DFT results

formula & theory & B$_{0}$ [GPa] & measured \\
\hline
β-WSi$_{2}$ & r2SCAN meta-GGA & 238 & WSi2 (I4/mmm): bulk modulus 222 GPa \\